DFT results

r²SCAN+rVV10 gives the reaction Al-O + H2 → Al-H + H-O of one molecule with one Al-O bond in amorphous-phase LaAlO₃ (average of 3 typical bonds) (remark: barely checked against measurements; a learned potential made the glass; probably about 0.2 eV too low, to judge by coupled cluster on molecules; the search is unsure in glasses with a metal; many such bonds gave no path; at some sites the attacked bond doesn't fully break) a relative TS energy ΔETS (w.r.t. the gas-phase reactant and guest-free glass) of 2.26 eV.